shorted capacitor of tetragonal (P42/nmc) HfO2 (100) between RuAl(110) electrodes, 8 cation planes thick, clamped to the polar phase's lattice, pseudocubic indices, fourfold axis in the plane along the polar phase's long axis, CsCl-type RuAl strained to fit the film, abrupt single-domain model, at the narrower of its two interfaces / r²SCAN+rVV10 (remark: not checked against measurements; the film's middle turned polar; the film reconstructed here) / areal density of O(film)–Al(electrode) contacts 8.9 per nm² / shortest O(film)–Al(electrode) distance 1.81 Å / average O–Al contact length (O in the film, Al in the electrode) 1.90 Å / areal density of O(film)–Ru(electrode) contacts 8.9 per nm² / shortest O(film)–Ru(electrode) distance 2.17 Å / average O–Ru contact length (O in the film, Ru in the electrode) 2.25 Å